InGaO3 (R-3), -1.6% biaxial strain in the (0001) plane; PBEsol; hole mass (harmonic mean over directions): 1.447 m_e; energy relative to the unstrained cell: 7.189 meV/atom; mean in-plane stress, positive in tension: -6.254 GPa
SnGeSi<sub>2</sub>O<sub>8</sub> (#10); PBE; hole mass (harmonic mean over directions): 1.467 m_e; energy relative to the Pmmm order: -17.46 meV/atom
ScIn3O6 (R3), +1.6% biaxial strain in the (0001) plane; LAK (remark: doubtful); hole mass (harmonic mean over directions): 2.485 m_e
Pb<sub>3</sub>As<sub>2</sub>O<sub>8</sub> (#5); PBE (remark: doubtful); hole mass (harmonic mean over directions): 2.114 m_e